Calculated properties

compound; space group; case; theory; remark; result
tetragonal BiAlPt2ZrHf; I-4; uniaxially strained by +2% along [001], zero transverse strain; PET-OMAD-S+D3(BJ) (machine-learned potential); -; "ΔE vs. the undeformed cell 5.375 meV/atom; uniaxial stress (tension positive) 4.181 GPa"
rhombohedral MoCdF6; R-3; under biaxial strain of -1.6% in the (0001) plane; PET-OMat-S (machine-learned potential); doubtful: it relaxed to a cell whose proportions differ from the given one's by over 8%; "ΔE vs. the undeformed cell 0.193 meV/atom; ⟨σ∥⟩ (tension positive) -0.111 GPa"
FeCo2B; Pnma; +2.4% biaxial strain in the (010) plane, other dimensions held; PET-OMat-S (machine-learned potential); -; "ΔE vs. the undeformed cell 15.03 meV/atom; ⟨σ∥⟩ (tension positive) 9.993 GPa"
A15 niobium-tin; -; +3% biaxial strain in (001), no Poisson relaxation; r2SCAN; doubtful; ΔE vs. the undeformed cell 30.40 meV/atom